Calculated properties

1. Sr2ZrSnO6 (P4/mbm): HSE03 theoretical band gap 4.0 eV
2. Ag<sub>2</sub>CuSn (Pmn2<sub>1</sub>), under 5 GPa pressure: PBEsol theoretical band gap 0.0 eV